Relaxed structures from a DFT study of these cases:
- an O vacancy with added F near the interface of amorphous HfO2 on amorphous Al2O3
- an O vacancy near the interface of amorphous HfO2 on amorphous Al2O3

They can include metastable forms and reference structures, such as a clean host or a free molecule. Learned potentials proposed many of the starting structures, and made any amorphous part.

A periodic cell (Al52FHf40O157, charge +1), relaxed in HSE06:
250
Lattice="11 0 0 0 11 0 0 0 23.3476" pbc="T T T"
Al 3.301 7.162 0.003
O 0.74 4.513 0.135
Hf 0.042 6.55 0.226
Hf 1.191 9.498 0.318
Hf 4.686 2.311 0.433
O 2.411 0.17 0.525
O 9.661 3.068 0.495
O 3.755 5.454 0.514
O 7.112 7.259 0.627
Hf 8.149 1.837 0.794
Hf 4.51 10.001 0.949
O 10.042 8.215 1.149
Hf 8.059 8.944 1.075
O 1.736 7.606 1.15
O 4.408 7.831 1.319
O 8.57 10.985 1.482
O 7.463 4.98 1.573
O 0.973 1.923 1.669
Hf 5.351 5.825 1.822
O 6.305 9.826 1.791
O 4.384 1.169 2.001
O 5.05 3.77 1.971
O 10.168 5.619 2.006
Hf 0.019 3.736 2.101
O 0.897 9.835 2.346
O 7.042 1.767 2.621
O 3.442 9.942 2.637
Hf 2.349 0.722 2.741
O 1.614 4.371 2.99
Hf 2.894 8.009 3.04
Hf 10.671 8.324 3.13
O 8.432 9.025 3.156
Hf 8.434 5.262 3.3
O 3.877 6.272 3.291
Hf 7.372 10.891 3.354
O 9.502 3.468 3.509
O 6.599 6.441 3.494
Hf 5.27 2.65 3.672
O 1.188 7.145 3.671
O 3.475 1.833 4.137
O 9.42 6.957 4.163
O 1.262 0.849 4.439
O 7.048 3.976 4.353
O 8.948 0.549 4.48
Hf 2.518 5.155 4.484
O 4.461 4.268 4.644
Hf 7.467 7.93 4.717
O 6.36 9.727 4.728
O 3.231 8.502 4.936
Hf 8.372 2.488 5.045
O 10.765 9.14 4.958
O 6.436 1.56 5.151
Hf 10.762 0.096 5.473
O 1.905 3.528 5.55
Hf 5.82 5.502 5.572
O 7.795 6.017 5.721
O 5.739 7.518 5.823
O 1.375 6.091 6.038
Hf 4.651 9.26 6.003
O 4.16 0.241 6.087
Hf 2.618 1.618 6.079
O 10.094 5.095 6.136
Hf 10.5 7.174 6.071
O 10.265 2.063 6.166
O 8.568 8.581 6.224
F 3.837 5.892 6.554
O 1.393 0.013 6.82
O 8.112 3.173 6.902
O 4.363 2.817 7.031
Hf 0.667 4.115 7.015
Hf 5.627 1.223 7.206
O 0.846 8.242 7.33
O 9.878 10.638 7.397
O 7.706 0.816 7.515
O 6.27 5.007 7.484
Hf 8.451 5.099 7.493
Hf 7.918 9.828 7.58
Hf 2.413 7.06 7.725
O 5.879 10.078 7.672
O 1.62 2.407 7.82
O 3.705 8.663 7.823
O 9.59 6.911 7.858
Hf 9.407 1.803 8.076
O 10.079 3.808 8.411
O 1.614 5.266 8.351
Hf 0.607 9.999 8.394
O 3.898 0.756 8.674
Hf 4.942 4.014 8.68
O 6.025 2.328 8.955
O 10.993 0.821 9.367
O 4.186 5.887 9.372
O 8.385 9.232 9.365
Hf 4.301 9.885 9.419
O 8.377 5.469 9.535
Hf 2.256 1.653 9.612
O 3.222 3.499 9.679
O 2.131 10.335 9.74
O 2.087 7.277 9.796
Hf 9.423 7.329 9.869
O 10.963 8.718 9.926
O 8.89 2.185 9.998
O 5.828 8.444 10.026
Hf 2.234 5.232 10.273
O 5.848 10.911 10.444
Hf 9.604 4.059 10.53
O 0.814 3.825 10.558
O 5.652 3.961 10.811
Hf 5.627 1.859 10.903
Hf 4.654 7.093 10.914
O 10.505 6.053 11.016
Hf 7.275 9.605 11.085
O 3.735 1.495 11.247
O 3.615 8.86 11.164
Hf 10.206 0.865 11.311
Hf 1.502 8.883 11.339
O 8.396 7.873 11.507
O 1.309 1.463 11.565
O 8.253 0.286 11.768
O 3.205 6 11.976
O 6.211 6.452 12.049
O 10.2 2.717 12.11
O 8.281 4.413 12.066
Al 6.556 4.698 12.09
O 0.008 10.129 12.106
Al 0.902 3.191 12.222
Al 2.756 1.212 12.729
O 6.486 2.082 12.719
Al 10.754 6.266 12.771
O 1.114 7.452 12.813
Al 7.529 7.315 12.998
O 6.85 9.075 13.004
O 0.67 4.783 13.103
O 2.147 10.466 13.216
Al 8.131 1.322 13.346
O 2.254 2.907 13.363
O 4.271 0.64 13.637
O 9.087 6.322 13.571
Al 2.741 6.619 13.619
O 9.845 0.739 13.664
O 6.601 4.569 13.876
Al 0.355 10.671 13.88
Al 8.392 4.53 13.997
O 3.552 8.2 13.982
Al 5.638 1.538 14.21
O 8.646 2.795 14.302
Al 3.593 10.024 14.265
O 7.029 0.457 14.529
O 4.386 5.861 14.453
Al 1.526 4.096 14.68
O 6.765 7.299 14.746
Al 6.836 9.69 14.673
O 0.873 1.198 14.893
Al 10.235 2.111 14.915
Al 4.898 7.525 15.012
Al 5.386 4.604 15.132
O 1.964 5.846 15.068
O 10.826 9.632 15.209
O 10.834 3.813 15.337
O 5.178 9.492 15.291
O 5.225 2.79 15.403
O 8.231 9.168 15.625
O 8.431 5.194 15.805
O 3.094 10.834 15.774
Al 8.211 7.297 15.902
Al 2.2 1.356 16.038
O 2.405 3.203 15.987
O 9.981 7.073 16.211
O 9.648 1.204 16.318
Al 10.25 5.183 16.438
Al 9.324 10.408 16.356
Al 0.055 8.45 16.501
O 4.305 7.323 16.67
Al 2.287 6.262 16.807
O 5.848 4.885 16.877
Al 4.343 10.318 17.007
O 1.624 7.922 17.15
Al 5.516 2.397 17.173
Al 7.631 4.668 17.334
O 0.737 5.498 17.344
O 5.33 0.719 17.371
O 7.256 2.855 17.363
O 7.353 7.16 17.485
Al 8.517 1.654 17.56
O 10.355 9.694 17.63
O 8.02 10.976 17.609
O 2.499 1.558 17.744
Al 2.542 3.396 17.777
Al 5.609 7.619 17.802
O 9.601 4.391 17.947
O 3.195 5.176 17.9
O 5.511 9.333 18.011
O 2.953 10.078 18.195
O 4.413 3.17 18.415
Al 4.905 4.984 18.449
Al 2.111 8.666 18.682
Al 6.84 10.279 18.676
O 1.176 3.541 18.948
Al 0.167 5.036 19.018
O 9.126 2.06 19.133
O 7.617 5.13 19.071
Al 2.687 0.515 19.243
O 5.318 6.587 19.17
Al 10.693 10.382 19.229
Al 7.993 6.987 19.272
O 0.858 0.639 19.544
O 9.707 6.914 19.521
O 7.612 8.879 19.495
Al 8.82 3.847 19.583
O 0.679 8.998 19.677
O 3.054 7.927 19.94
O 1.108 6.261 19.953
O 6.698 0.439 20.095
Al 1.006 2.305 20.195
O 2.756 1.994 20.287
O 5.354 4.448 20.268
Al 3.976 3.222 20.38
Al 0 7.565 20.448
O 9.45 10.79 20.386
Al 8.261 1.286 20.525
O 10.272 4.233 20.539
O 3.785 10.651 20.53
Al 2.683 6.317 20.767
O 7.847 3.053 20.871
Al 5.717 6.105 20.975
O 7.253 7.002 21.005
O 2.982 4.543 21.113
Al 3.978 8.9 21.133
Al 7.234 8.743 21.202
Al 5.279 0.326 21.253
O 5.066 2.264 21.421
Al 6.384 3.507 21.634
O 5.653 9.392 21.567
O 4.315 6.979 21.71
O 0.478 2.414 21.904
Al 9.537 10.635 22.127
O 0.071 8.09 22.166
O 8.466 1.013 22.308
Al 10.37 3.871 22.331
O 6.383 5.114 22.407
O 1.932 6.349 22.418
O 8.382 9.318 22.432
O 9.435 5.54 22.719
O 3.11 8.976 22.771
Al 2.499 4.573 22.883
O 0.067 10.953 22.89
O 5.163 0.423 23.033
O 2.816 2.814 23.231
Al 1.346 1.56 23.275
O 6.614 2.746 23.3
Al 7.769 5.742 23.315
